prereaction complex for the ligand exchange NiHCl(g) + SiH4(g) → NiH2(g) + SiH3Cl(g), multiplicity = 3 | ωB97X-D3(BJ) | Ni-Cl distance (bond that the reaction breaks) 2.14 Å | Ni-Cl Mayer bond order (bond that the reaction breaks) 0.95 | Si-H distance (bond that the reaction breaks) 1.52 Å | Si-H Mayer bond order (bond that the reaction breaks) 0.77 | Ni-H distance (bond that the reaction forms) 1.95 Å | Ni-H Mayer bond order (bond that the reaction forms) 0.18